## 4H-SiC (P63mc), Be–Mg complex (Be_Si–Mg_Si), 4H polytype, charge -2, on the Si site with 4 C at 1.88 to 1.89 Å, atom: Mg with 4 C at 2.07 to 2.18 Å, part of the defect
r2SCAN ΔSCF results
remark: such values missed their lab check, which had only other elements; the ground state's spin is unsure; the frozen core may make Mg's shifts 10 to 20% too large
Mg 2p BE shift due to initial-state effects, relative to the Mg-on-Si defect at q = -2: 0.75 eV